Calculated properties

The (010) facet of monoclinic SnBaS2 (space group P2_1/c, no. 14) (thickness t = 12.0 Å) was studied in HSE06@PBE, where its ionization potential equals 4.12 eV.
A freestanding sheet of trigonal ZrSSe (space group P3m1, no. 156) (2L) was studied in LDA (remark: doubtful), where its ionization potential equals 5.99 eV.
The (11-20) facet of trigonal TiSiC2 (space group P3m1, no. 156) (thickness t = 6.4 Å) was studied in vdW-DF-C09, where its ionization potential equals 4.13 eV.
The (010) surface of HfSnO4 (space group P21/c) (7.2 Å film) was studied in r2SCAN, where its ionization potential equals 8.05 eV.
The (11-20) facet of trigonal ZnCdSSe (space group P3m1, no. 156) (thickness t = 6.1 Å) was studied in PBEsol, where its ionization potential equals 5.97 eV.
Within PBE, the (110) surface of Cd2V2O7 (space group C2/m) (5.5 Å film) is found to have an ionization potential of 7.25 eV.
Within LAK, the (100) facet of trirutile-type Bi2MgO6 (thickness t = 7.3 Å) is found to have an ionization potential of 8.24 eV.
A freestanding sheet of hexagonal MoSeTe (space group P6_3mc, no. 186) (2L) was studied in HSE06@PBE (remark: doubtful), where its ionization potential equals 4.30 eV.
A freestanding sheet of Bi2Sb2SeTe5 was studied in HSE06, where its ionization potential equals 5.43 eV.
The (11-20) surface of CdGeN2 (space group P3m1) (4.9 Å film) was studied in PBEsol, where its ionization potential equals 5.35 eV.
Within LDA, the (110) facet of anatase (titanium(IV) oxide) (thickness t = 4.0 Å) is found to have an ionization potential of 6.30 eV. Experiment gives TiO2 (anatase, I41/amd) an ionisation energy of 7.3 eV (valence band maximum relative to vacuum).
Within LDA, the (11-20) facet of rhombohedral zinc tin antimonide (space group R3m, no. 160) (thickness t = 4.4 Å) is found to have an ionization potential of 4.89 eV.